Simulation summary

Within one-shot HSE06 on r²SCAN+rVV10 orbitals and geometries, a free-standing (111) film of 8 cation layers cut from monoclinic (P21/c) HfO2 (with 4 × (O replaced by 2 F) on each face per 49 Å² cell) (remark: not checked against measurements; the k-mesh can miss a band edge) is found to have a depth of the bulk conduction band minimum below the mean vacuum level of the two faces of 4.94 eV.
a free-standing (110) film of 8 cation layers cut from monoclinic (P21/c) ZrO2 (with 3 H2O taken up on each face per 39 Å² cell) was studied in r²SCAN+rVV10 (remark: not checked against measurements; sensitive to the arrangement of H; the k-mesh can miss a band edge), where its depth of the bulk conduction band minimum below the mean vacuum level of the two faces equals 2.08 eV.
an unsupported 3-cation-layer Hf0.5Zr0.5O2 (-111) slab cleaved from the monoclinic P21/c phase (alternating Hf and Zr planes, in-plane lattice parameters relaxed, as-cut areas used, clean surfaces) was studied in HSE06 on r²SCAN+rVV10 geometries (remark: not checked against measurements; the k-mesh can miss a band edge), where its depth of the bulk conduction band minimum below the mean vacuum level of the two faces equals 2.55 eV.
a free-standing rutile (P42/mnm) TiO2(100) slab with 6 cation layers (uncapped, lattice free to relax in plane, pre-relaxation areas) was studied in r²SCAN+rVV10 (remark: not checked against measurements; the k-mesh can miss a band edge), where its depth of the bulk conduction band minimum below the mean vacuum level of the two faces equals 5.54 eV.